Computed values

When orthorhombic Al₄As₃Sb [Pmm2] (-2.4% biaxial strain in the (100) plane, other dimensions held) is calculated with PBE, the lowest optical phonon at the zone centre (negative if imaginary) is 63.15 cm⁻¹.